DFT results

| Compound | Symmetry | System | measured | Method | Remark | Result |
|---|---|---|---|---|---|---|
| Au1 Ge1 Sc1 | F-43m, #216 | (311) surface plane | - | r²SCAN | may be polar | specific surface energy 1.53 J m-2 |
| As6 Ge5 Te1 Zn4 | F-43m, #216 | - | - | r²SCAN | - | net magnetic moment μ 0.00 Bohr magnetons per atom |
| Cr3 Sb1 | Pm-3n, #223 | - | - | r²SCAN | - | atomic volume 17.1 Å³/atom |
| Mn1 Ni1 S2 | R-3m, #166 | - | - | r2SCAN+rVV10 | - | formation energy -0.78 eV atom⁻¹ |
| B2 N6 Si3 | R-3c, #167 | - | - | diffusion Monte Carlo on cohesion (with LDA's fixed nodes) | - | DMC cohesive energy 5.70 eV atom⁻¹ |
| Au2 Nb1 O6 Sb1 | C2/m, #12 | - | - | r2SCANh | - | formation energy -1.47 eV atom⁻¹ |
| titanium trifluoride | C2/c, #15 | - | TiF3 (R-3c): density 2.98 g/cm³ | r2SCAN+U+rVV10 | - | calculated density 3.38 g/cm3 |
| C1 Fe2 Ge1 Sc1 | Cmcm, #63 | - | - | r²SCAN | - | calculated density 6.14 g/cm3; cohesive energy (E_coh) 5.28 eV atom⁻¹; electronic DOS g(EF) 0.321 per eV per atom |